fluorinated wurtzite ZnO(10-10) with 11.9 F per nm², surface F atom (bonded to Si of the adsorbate; 0.1 Å above the adsorbate-free surface's top heavy atom) beside reacted SiH2Cl2 (split into ClFH2Si (with F from the slab, with no bond to the surface) and Cl (on Zn)), surface coverage 0.75 nm⁻² by r2SCAN ΔSCF on r2SCAN+rVV10 geometries (remark: its lab check passed, but had no case like this; the surface is metastable, as it has a lower form; other products may be lower) -> F 1s binding energy (referenced to the vacuum level of the adsorbate-free surface, calibrated to one measured line) 692.99 eV
partially F-terminated AlN(0001) (three F to every four top Al atoms), surface F atom (bonded to Al; 0.1 Å below the adsorbate-free surface's top heavy atom; one of 6 alike) beside intact adsorbed SiMe3(NMe2), surface coverage 1.00 nm⁻² by r2SCAN ΔSCF on r2SCAN+rVV10 geometries (remark: its lab check passed, but had no case like this; the slab has an unscreened polarization field; the slab's own field lowers the top's lines by roughly 0.55 eV against the substrate's; a bond of the surface opens) -> F 1s binding energy (referenced to the vacuum level of the adsorbate-free surface, calibrated to one measured line) 690.21 eV
clean GaN(10-10) slab, F atom (bonded to W; F-W 1.84 Å; one of 2 alike) of intact adsorbed WF6, surface coverage 1.01 nm⁻² by HSE06 ΔSCF on r2SCAN+rVV10 geometries (remark: its lab check passed, but had no case like this; partly dissociated, with a bond stretched by over 18%; less sure, as electrons probably drifted into a level that the hole pulls down) -> F 1s binding energy (referenced to the vacuum level of the adsorbate-free surface, calibrated to one measured line) 690.28 eV
clean m-HfO2(-111), F atom (bonded to Hf of the surface) of reacted CF2 (split into CF (on Hf and O) and F (on Hf)), surface coverage 0.76 nm⁻² by r2SCAN ΔSCF on r2SCAN+rVV10 geometries (remark: its lab check passed, but had no case like this; other products may be lower) -> F 1s binding energy (referenced to the vacuum level of the adsorbate-free surface, calibrated to one measured line) 688.94 eV
adsorbate-free hexagonal La2O3(0001), F atom (bonded to Mo, and to La of the surface) of intact adsorbed MoF6, surface coverage 0.83 nm⁻² by HSE06 ΔSCF on r2SCAN+rVV10 geometries (remark: its lab check passed, but had no case like this; partly dissociated, with a bond stretched by over 18%; at best metastable, as a reacted form is lower; a bond of the surface opens; a little less sure, as it converged slowly) -> F 1s binding energy (referenced to the vacuum level of the adsorbate-free surface, calibrated to one measured line) 689.28 eV
amorphous SiO2 on amorphous InGaZnO4, added F atom (bonded to 1 Ga at 1.91 Å and 1 In at 2.20 Å with an angle of 154°; 6.4 Å into the amorphous InGaZnO4 from the interface) at an O vacancy with added F (charge +1; 6.4 Å into the amorphous InGaZnO4 from the interface) in a stack by PBEsol ΔSCF on HSE06 geometries (remark: atoms' shifts narrowly missed their lab check; one small model of the interface) -> F 1s core level to amorphous InGaZnO4 VBM energy separation (calibrated to one measured peak) 684.00 eV
bare bixbyite In2O3(111), F atom (bonded to Mo, and to In of the surface; one of 2 alike) of intact adsorbed MoF6, coverage 0.56 per nm² by PBEsol ΔSCF on r2SCAN+rVV10 geometries (remark: its lab check passed, but had no case like this; partly dissociated, with a bond stretched by over 18%; at best metastable, as a reacted form is lower; a bond of the surface opens) -> F 1s binding energy (referenced to the vacuum level of the adsorbate-free surface, calibrated to one measured line) 689.03 eV
chlorinated rutile TiO2(110), with 2.6 terminal Cl and 2.6 bridging Cl per nm², F atom (bonded to Ti of the surface) of reacted F2 (split into 2 × F (on Ti)), surface coverage 0.87 nm⁻² by r2SCAN ΔSCF on r2SCAN+rVV10 geometries (remark: its lab check passed, but had no case like this; other products may be lower) -> F 1s binding energy (referenced to the vacuum level of the adsorbate-free surface, calibrated to one measured line) 690.44 eV